crystal & symmetry & case & functional & remark & E_f [eV] \\
\hline
WPdNi6 & P4/mmm & neutral W-site vacancy (V_W), pure-element reservoirs, 32-atom supercell & DFT (PBEsol) & - & 2.76 \\
MgCu2SiS2Se2 & C2 & neutral Mg interstitial (Mg_i), pure-element reservoirs, 32-atom supercell & r2SCAN meta-GGA & - & 1.26 \\
Hf3TaSe8 & - & neutral Se-site vacancy (V_Se) (site 4 of 4) in a sheet, pure-element reservoirs, 36-atom supercell & DFT (PBEsol) & - & 2.72 \\
AgSnBi & R-3m & neutral Sn-site vacancy (V_Sn), pure-element reservoirs, 24-atom supercell & PET-MAD-S 1.6 (machine-learned potential) & - & 1.51 \\
Pb3CdSn2Se6 & P1 & neutral Cd antisite on the Pb site (Cd_Pb) (site 3 of 3), pure-element reservoirs, 24-atom supercell & MS1 & doubtful: it includes the strain energy of another functional's geometry & 0.19 \\
WTiMo2S8 & Pmm2 & neutral S-site vacancy (V_S) (next to 2 Mo and 1 W), pure-element reservoirs, 24-atom supercell & HSE06+D3(BJ) & doubtful: it includes the strain energy of another functional's geometry & 4.08 \\
ZnAl5S8 & I-4m2 & neutral S-site vacancy (V_S) (next to 3 Al and 1 Zn), pure-element reservoirs, 28-atom supercell & r2SCAN+D4 & doubtful: it includes the strain energy of another functional's geometry & 3.80 \\
Sc2SeS & R3m & neutral C interstitial, 52-atom cell, from the pure elements & PET-MAD-S 1.6 (machine-learned potential) & - & 2.92 \\
Ag14GaSn & Amm2 & neutral Ag vacancy (site 6 of 7), 32-atom cell, from the pure elements & DFT (PBEsol) & - & 0.50 \\
Cs2SiH6 & Fm-3m & neutral Si-site vacancy (V_Si), pure-element reservoirs, 36-atom supercell & vdW-DF & doubtful: it includes the strain energy of another functional's geometry & 2.10 \\
PtSeTe & P21/m & neutral Pt-site vacancy (V_Pt), pure-element reservoirs, 24-atom supercell & DFT-LDA & doubtful: it includes the strain energy of another functional's geometry & 1.70 \\
Sn2Ge2Si3 & Cm & neutral Sn vacancy (next to 3 Ge and 1 Sn), 42-atom cell, from the pure elements & r2SCAN meta-GGA & doubtful & 2.07 \\
Cd2Zn4S3Se3 & P3m1 & neutral S interstitial (S_i), pure-element reservoirs, 48-atom supercell & optB88-vdW & doubtful: it includes the strain energy of another functional's geometry & 1.50 \\
Sr3AsClBr2 & P4/mmm & neutral Br-on-Cl antisite, 28-atom cell, from the pure elements & PET-OMat-S+D3(BJ) (machine-learned potential) & - & 0.45 \\
ScZn3AlO6 & R3m & neutral Al-on-Zn antisite (site 2 of 3), 33-atom cell, from the pure elements & SevenNet-0 (machine-learned potential) & - & -2.65 \\
MnAt2 & C2/m & neutral Mn interstitial (Mn_i), 36-atom cell, Mn-rich growth conditions & r2SCAN+rVV10 & - & 2.39 \\